{"formula": "cubic TaWMo2", "sg": "Fm-3m", "case": "(110) surface, thickness t = 6.8 Å", "xc": "GGA-PBEsol", "vacuum work function [eV]": 4.80}
{"formula": "orthorhombic PtNiSi2", "sg": "Pmn21", "case": "(100) surface, thickness t = 3.5 Å", "xc": "GGA-PBEsol", "average nearest-neighbor distance [Å]": 2.357, "slab thickness between the outermost nuclei [Å]": 2.608, "minimum nearest-neighbour distance [Å]": 2.357}